DFT results

Ba3(PO4)2 (space group No. 166), V(O), 18h site at (0.15, 0.85, 0.57) / DD-RSH-CAM (remark: further charges may be stable) / transition level above valence band (+2/0) 4.66 eV / transition level below conduction band (+2/0) 4.39 eV
Cd4Se3S (space group Pmn21), Se vacancy, site 2a at 0 0.16 0.62 / DD-RSH-CAM (remark: further charges may be stable) / transition level above valence band (+2/0) 1.52 eV / transition level below conduction band (+2/0) 0.72 eV
Sc2O2S (space group No. 194), Nd(Sc), at the defect's most favorable μ limit / r2SCAN with HSE06 band edges / formation energy with Fermi level in mid gap 1.10 eV
B20 CoSi / r2SCAN / nearest neighbours (Co–Si) 2.29 Å
Sn4Te5(0001) surface (space group No. 164), Te termination above Sn / r2SCAN+rVV10 / cleavage energy 21.3 meV/Å² / tensile surface stress averaged over directions 0.3 N/m
MgPtAl(100) surface (space group No. 62), Mg termination above Al / r2SCAN / surface energy 1.28 J/m²
Ca2Cu3 (space group No. 164) / r2SCAN+rVV10 / formation energy -0.05 eV per atom
SrZnF4 (space group I41/a), (101) surface, ending in F over Zn, from the bulk band edges / r2SCAN / ionization energy 8.71 eV